Computed values

When GaAs strained by +0% and capped with Ga3InPAs3, anion layer first is calculated with HSE06 with PBE spin-orbit shift and PBE potential alignment (remark: positive if it keeps its carrier in the second material), the conduction band offset (CBO) is -0.123 eV.

We ran our DFT code (PBE) on the cation-first junction between GaInP2 and underlying Ga3InAs4 held at +0% strain (remark: positive if it keeps its carrier in the second material) and found that its conduction band offset (CBO) is 0.489 eV.

When Ge7Sn on Ge at −0.5% strain is calculated with VASP (PBE) (remark: positive if it keeps its carrier in the second material), the conduction band offset (CBO) is -0.236 eV.